Sc6PtTe2 (#157), neutral platinum-on-tellurium antisite defect (PtTe), pure-element reservoirs, 27-atom supercell | r2SCAN | formation energy: 0.65 eV
Al5AsSb4 (I-4), Bi substituting for Sb, 1 in 16 | r2SCAN+D3(BJ)-ATM | substitution energy: 0.58 eV
Ta3Mo5 (#229), tungsten replacing molybdenum (WMo) (next to 8 Mo), site fraction 1/20 | r2SCAN | lattice constant a: 6.402 Å | mean distance from the doped site to its 8 nearest neighbours: 2.774 Å | change in volume per atom: 0.020 %
NbW8, thin (100)-oriented layer, thickness of about 10 Å, with substitution of the outermost W by Ta | vdW-DF-C09 | work function: 3.60 eV